Calculated properties

AuPdCo2Ge4 (Pm)
functional: PET-OMat-S (machine-learned potential)
formation energy: -0.14 eV/atom

MnFeNiO4 (Imma, no. 74), uniaxial strain ε = +0.8% along [100]
functional: GGA-PBEsol
magnetic moment: 0.14 μB/atom

CoNiSi4 (R-3m, no. 166), uniaxial strain ε = +4.5% along [0001]
functional: GFN1-xTB (tight binding)
energy relative to the unstrained cell: 8.353 meV/atom
uniaxial stress, positive in tension: 3.503 GPa

Al2Ga2NAs3 (Pm, no. 6)
functional: GGA-PBEsol
mean distance from the N site to its 4 nearest neighbours: 2.052 Å

ScHfC2 (R-3m, no. 166)
functional: SevenNet-0 (machine-learned potential)
shear modulus (Hill average): 124.7 GPa
Young's modulus (Hill average): 313.7 GPa
elastic constant C11: 380.8 GPa
elastic constant C12: 130.1 GPa
elastic constant C13: 141.7 GPa
elastic constant C33: 356.1 GPa

WReO6 (P4/mmm, no. 123)
functional: GGA-PBE
volume: 13.7 Å³/atom

NaCl-type rubidium hydride
functional: GGA-PBEsol
mean electronic relative permittivity: 2.956

yttrium orthoaluminate (R-3c, no. 167)
functional: LDA (VWN)
calculated smallest direct gap: 5.081 eV